r2SCAN on r2SCAN+rVV10 geometries predicts that one CH4 molecule in amorphous SiO2 of ordinary density, built by bond switching (at one cell's bottleneck, in a ring of 8 Si and 8 O atoms, centred 2.13 Å from the nearest atom of the undisturbed glass, closest contact H to O 2.18 Å) (remark: not checked against measurements; the glass is a bond-switching model) has a bottleneck energy of the easiest permeation path through the glass, relative to the permeant in vacuum of 1.64 eV and an E_TS − E_min for diffusion (TS: highest point of the easiest path through the glass, min: lowest-energy site) of 1.69 eV. RPBE on rescaled PBEsol geometries predicts that CoSi2(553) (fluorite-type, no reconstruction, stepped surface with (111) terraces ending in a full Si-Co-Si layer, edge termination ranked second in stability by PBEsol at the midpoint of the chemical potential range, minimum coordination number 4 (on Si), 1 extra Si atom per period with respect to the crystal and its terraces) (remark: not checked against measurements) has a vacuum work function of 5.0 eV. ωB97M-V without VV10//ωB97X-D3(BJ) gives gaseous MoO2(OH)2 (name: dihydroxodioxomolybdenum) a molecular dipole moment of 2.39 D. rev-vdW-DF2 gives the surface reaction Al(CH3)2(ads) + RhCl3(ads) → Al(CH3)2Cl(ads) + RhCl2(ads) on Rh(111) (remark: this method puts whole depositions too far uphill) a surface reaction energy ΔE, each adsorbate in its own cell of -0.04 eV. scalar-relativistic ωB97M-V gives an isolated neutral Kr–Cd atom pair (lowest state found, referenced to the free atoms) (remark: not checked against measurements) an energy relative to the separated atoms at R = 2.2 Å of 2.818 eV, an energy relative to the separated atoms at R = 2.4 Å of 1.568 eV, an energy relative to the separated atoms at R = 2.6 Å of 0.879 eV, an energy relative to the separated atoms at R = 2.8 Å of 0.487 eV, an energy relative to the separated atoms at R = 3 Å of 0.260 eV and an energy relative to the separated atoms at R = 3.25 Å of 0.108 eV. HSE06-D3(BJ)//r2SCAN+rVV10 with a ωB97M-V cluster correction predicts that the etch step (*N)2(*NH)SiF + HCl(g) → (*N)2SiClF···*NH2 (HCl adding across the Si-N back bond (to *NH)) on β-Si3N4(0001) surface with 6.0 OH groups and 6.0 NH groups per nm² (1.50 nm² supercell) (remark: r2SCAN+rVV10 missed its lab check on barriers; the surface is metastable, as it has a lower form) has an E_act (adsorbed reactants → TS) of 1.14 eV, a barrier height relative to the separated reactants of 0.90 eV, a ΔE‡_rev (from an intermediate) of 0.39 eV and an overall activation energy (maximum energy increase from any state to any subsequent state) of 1.14 eV. scalar-relativistic CCSD(T) gives an isolated neutral C–Xe atom pair (lowest state found, referenced to the free atoms) (remark: not checked against measurements) an energy relative to the separated atoms at R = 1 Å of 72.31 eV, an energy relative to the separated atoms at R = 1.1 Å of 47.17 eV, an energy relative to the separated atoms at R = 1.2 Å of 30.43 eV, an energy relative to the separated atoms at R = 1.3 Å of 19.50 eV, an energy relative to the separated atoms at R = 1.4 Å of 12.46 eV and an energy relative to the separated atoms at R = 1.5 Å of 7.951 eV. DLPNO-CCSD(T)/CBS//B3LYP-D4 plus ωB97M-V/SMD solvation gives the reaction of aqueous OH⁻ with Si(SiH3)3-F (a cluster model of Si after halogen etching) that breaks the Si-F bond (no further explicit waters, etchant at 1 mol/L, associative path) (remark: this method missed its lab check; no saddle was found, so a constrained structure stands in for it; with so few waters the separated reactants lie too high, so the etchant seems too reactive) a G_rel of the 1st TS (forming Si–O bond, 25 °C, zero at separated reactants) of 22.7 kJ mol⁻¹. harmonic transition-state theory on rev-vdW-DF2 predicts that the elementary step CH3CHCH2* + * → CH3CHCH* + H* on TaSi2(10-12) with Si termination (remark: this method missed its lab check on barriers) has a lg(k_fwd/s⁻¹) at 200 °C of 6.7, a lg(k_fwd/s⁻¹) at 300 °C of 7.8, a lg(k_fwd/s⁻¹) at 400 °C of 8.7, a common logarithm of the rate constant of the back reaction in s⁻¹ per site, at 300 °C and unit coverages of 5.2 and a log10 of the reaction probability per incident gas molecule at 300 °C of -1.6. ωB97M-V//ωB97X-D3(BJ) predicts that the gas-phase dissociation AlH(NMe2)⁻ → AlH + NMe2⁻ (remark: not checked against measurements) has a dissociation energy at 0 K of 2.98 eV. rev-vdW-DF2 predicts that an ordered monolayer of the phosphonic acid C8H19O3P (R-PO(OH)2 → RPO3H* + H*, R = octyl, H* on a surface anion) on pristine (101) face of TiO2 in the anatase structure (3.45 molecules/nm², 2 per cell) has a total number of gauche linkages in the tails of 0 per cell, an average number of bonds anchoring the adsorbate to the surface of 1.5 per molecule and an average O(molecule)–Ti(surface) bond distance of 2.00 angstrom. DFT (r2SCAN) gives a nearest-neighbor v_O–Ge_Zr pair in monoclinic ZrO2 in P21/c, #14 (charge 0, on the O site with 3 Zr at 2.05 to 2.16 Å, atom: O with 1 Ge at 1.97 Å and 2 Zr at 2.03 to 2.06 Å, 2.0 Å from the defect) a net Bader charge on O in the ground state of -1.31 e and a shift in the QTAIM atomic charge of O from its value in the defect-free crystal of -0.01 e. r2SCAN+rVV10 gives the reaction O-H* + AlMe2(OiPr) → O-AlMe(OiPr)* + CH4 (first ligand exchange) on amorphous InGaZnO4 with a surface OH density of 6.9 nm⁻² (1.16 nm² surface cell) (remark: not checked against measurements; includes a rearrangement of the surface; one patch of a glass that a learned potential made) an energy change on reactant adsorption (adsorbed minus separated) of -3.03 eV. PBEsol ΔSCF on r2SCAN+rVV10 geometries gives an N atom (in C4H13N2Si; bonded to 2 C and Si, and to Si of the surface) of reacted SiH(NMe2)3 (split into C4H13N2Si (on Si) and C2H6N (on Si)) on adsorbate-free Si(100) with buckled Si-Si dimers in a p(2×2) arrangement (surface coverage 0.85 nm⁻²) (remark: not checked against measurements; other products may be lower) a shift in nitrogen 1s binding energy from that of nitrogen bonded to 2 C and Si in tris(dimethylamino)silane vapour of 1.30 eV. transition-state theory on r2SCAN+rVV10 gives (dimethylamino)trimethylsilane adsorbed on amorphous Ta2O5 with 4.7 OH per nm² (1.27 nm² cell) (remark: not checked against measurements; one patch of a glass that a learned potential made; the slab has a lower form) an activation energy for molecular desorption from the Arrhenius equation at 250 °C of 1.19 eV, a log₁₀ of the Arrhenius prefactor for desorption of the intact molecule, in s⁻¹, at 250 °C of 20.0, a log10 of the molecular desorption rate constant in s⁻¹ at 150 °C of 5.8, a log10 of the molecular desorption rate constant in s⁻¹ at 250 °C of 8.5, a log10 of the molecular desorption rate constant in s⁻¹ at 350 °C of 10.4 and a log10 of the molecular desorption rate constant in s⁻¹ at 450 °C of 11.7. r2SCAN+SOC gives LuNi2Al3 in P6/mmm, #191 (DFT-r2SCAN optimised crystal structure) a specific Sharvin conductance, (0001) plane of 0.495 ×10¹⁵ S/m², a specific Sharvin conductance, (10-10) plane of 0.424 ×10¹⁵ S/m², a specific Sharvin conductance, (11-20) plane of 0.421 ×10¹⁵ S/m² and a specific Sharvin conductance, (10-11) plane of 0.508 ×10¹⁵ S/m². PBE0-D3(BJ)/SMD//B3LYP-D4 predicts that the wet-etch step in which aqueous HF2⁻ breaks the Ge-Sn bond of the GeSn cluster model GeH3-SnH3 (direct mechanism with no adduct intermediate, 3 additional explicit waters, etchant concentration 1 mol/L) (remark: this method missed its lab check; the change with temperature is unreliable) has a log10(k_Eyring/s⁻¹) per bond at 80 °C with 1 mol/L etchant of -7.8. r2SCAN+rVV10 predicts that the reaction O-H* + MoOF4 → O-MoOF3* + HF on amorphous WO3 with 4.1 × 10¹⁴ OH/cm² (model of W native oxide) (1.46 nm² surface unit cell) (remark: an unconfirmed saddle; one patch of a glass that a learned potential made) has a q_B(reacting H, TS) from Bader charge analysis of 0.71 e, a q_B(reacting Mo, TS) from Bader charge analysis of 3.02 e and a q_B(reacting F, TS) from Bader charge analysis of -0.73 e. dielectric-dependent r2SCAN hybrid on r2SCAN geometries gives Ga on Al's site at the threading screw (c-type) dislocation in AlN in P63mc (Burgers vector [0001], line along [0001], lowest core structure found, one defect per 10.0 Å of line) (remark: the same calculation in r2SCAN missed its lab check in Si) a binding energy to the dislocation in charge state 0 (positive = attractive) of 0.26 eV. LAK on r2SCAN geometries predicts that a Ga atom (bonded to 5 O; 3.95 Å from the defect) at an O vacancy holding one H (charge +1; as H on metal; the missing O was bonded to 3 Ga; nearest metals Ga at 1.9 Å, Ga at 2.3 Å, Ga at 2.3 Å, Zn at 2.5 Å and Ga at 3.4 Å) in a-In–Ga–Zn–O with cation ratio In:Ga:Zn = 1:2:1 (remark: such values missed their lab check; a learned potential made the glass) has a ⁷¹Ga NMR quadrupolar coupling parameter C_Q of 20.3 MHz. RPBE//r2SCAN+rVV10 gives the reaction Cl* + H* → HCl(g) (recombinative desorption) at the two atoms of one dimer (Si-Cl and Si-H) on otherwise hydrogen-terminated silicon (001)-(2×1) with one gallium atom in the nearest equivalent top site not bonded to the reaction site (Ga not H-terminated, 2.36 nm² slab cell) (remark: not checked against measurements) a reaction energy to the separated products of 2.46 eV, a reaction energy with products still adsorbed of 2.51 eV and an energy required to desorb the gaseous product of -0.05 eV. HISS + transition-state theory with r2SCAN prefactors predicts that vacant O site in amorphous In–Ga–Zn oxide (In:Ga:Zn = 1:4:1) (174-atom supercell, sample 3) (remark: a learned potential made the glass; not checked against measurements) has an E_a of defect diffusion in charge state +2, 100–400 °C of 1.53 eV and a log10 of the Arrhenius prefactor of the diffusivity in cm²/s for charge +2 between 100 and 400 °C of -1.5. scalar-relativistic PBE0 gives an isolated neutral Sr–Rh atom pair (lowest state found, referenced to the free atoms) (remark: not checked against measurements) an energy relative to the separated atoms at R = 0.3 Å of 10275.1 eV, an energy relative to the separated atoms at R = 0.35 Å of 6959.2 eV, an energy relative to the separated atoms at R = 0.4 Å of 4950.3 eV, an energy relative to the separated atoms at R = 0.45 Å of 3480.7 eV, an energy relative to the separated atoms at R = 0.5 Å of 2498.6 eV and an energy relative to the separated atoms at R = 0.6 Å of 1399.5 eV. r2SCAN+rVV10 on rescaled rev-vdW-DF2 geometries predicts that the RhAl(110) slab with one B atom substituted at the Rh site 0.2 Å below its Al/Rh-terminated surface (remark: the same calculation in rev-vdW-DF2 missed its lab check on pure metals) has an E_subst for B replacing Rh, with μ(B) = E(BH3, gas) − (3/2)E(H2, gas) and μ(Rh) = E(solid Rh) per atom of 2.35 eV and an E_segr from a like site at 4.3 Å depth to this site (negative if exothermic) of -1.48 eV.